{"formula": "Hf2InC MAX phase", "sg": "P63/mmc", "xc": "GGA-PBEsol", "density [g/cm³]": 11.67, "states at Fermi level [per eV per atom]": 0.24, "experiment": "density 11.57 g/cm³ (theoretical density from lattice parameters)"}
{"formula": "AgTe2", "sg": "C2/m", "xc": "r²SCAN", "density [g/cm³]": 7.18, "energy above competing phases [meV/atom]": 60, "cohesive energy [eV/atom]": 2.46, "states at Fermi level [per eV per atom]": 0.44}
{"formula": "monoclinic Pb₂HgO₂F₂", "sg": "C2/m", "xc": "r2SCAN+rVV10", "density [g/cm³]": 8.83, "energy above competing phases [meV/atom]": 40, "cohesive energy [eV/atom]": 3.62}
{"formula": "trigonal NaBeSi₂P", "sg": "P3m1", "xc": "r²SCAN", "density [g/cm³]": 2.17, "energy above competing phases [meV/atom]": 145, "cohesive energy [eV/atom]": 3.73}
{"formula": "tetragonal K₃Ga₈Sn", "sg": "I4̄m2", "xc": "r²SCAN", "density [g/cm³]": 4.32, "energy above competing phases [meV/atom]": 73, "cohesive energy [eV/atom]": 2.55, "states at Fermi level [per eV per atom]": 0.37}
{"formula": "HoIn3Te4", "sg": "R-3m", "xc": "r²SCAN", "density [g/cm³]": 6.55, "energy above competing phases [meV/atom]": 82, "states at Fermi level [per eV per atom]": 0.21}
{"formula": "tetragonal Li₅RuRhSi₃", "sg": "I4̄m2", "xc": "GGA-PBE", "density [g/cm³]": 3.35, "energy above competing phases [meV/atom]": 105, "cohesive energy [eV/atom]": 3.77, "states at Fermi level [per eV per atom]": 0.27}
{"formula": "ScHfAl", "sg": "P63/mmc", "xc": "r²SCAN", "density [g/cm³]": 6.82, "cohesive energy [eV/atom]": 4.96, "states at Fermi level [per eV per atom]": 1.125}
{"formula": "tetragonal SrAlHO₂", "sg": "P4/mmm", "xc": "r²SCAN", "density [g/cm³]": 4.67, "cohesive energy [eV/atom]": 5.14}
{"formula": "rhombohedral GaS", "sg": "R3̄m", "xc": "vdW-DF-cx", "density [g/cm³]": 3.91, "energy above competing phases [meV/atom]": 6, "experiment": "GaS (hexagonal (lamellar), P63/mmc): density 3.86 g/cm³"}
{"formula": "Sc5Ga3", "sg": "P63/mcm", "xc": "GGA-PBEsol", "density [g/cm³]": 4.42, "states at Fermi level [per eV per atom]": 1.28}
{"formula": "rhombohedral GaAlO₃", "sg": "R3̄", "xc": "r²SCAN", "density [g/cm³]": 5.30, "energy above competing phases [meV/atom]": 13, "cohesive energy [eV/atom]": 5.68}